HSE06 predicts that an In dangling bond (backed by two P and one O) with Si in place of the In near the interface of Al2O3 on In-terminated InP(001) (0.4 Å deep in InP, from interface 1 at its cation-terminated top (001) face bordering Al2O3) (remark: one site in one model; shallow levels aren't counted; the defect moves or rebonds away from this site) has a thermodynamically stable charge state for EF at the InP valence band maximum of 2 e and a stable charge state for the Fermi level at the InP conduction band minimum of 0.00 e.